Simulation summary

Calculations on triclinic Nb1 O6 Ta3 (P-1, no. 2) with HSE06 yield an excess enthalpy over a mechanical mixture of R-3 Nb2O3 and R-3 Ta2O3 of -18.09 meV atom⁻¹.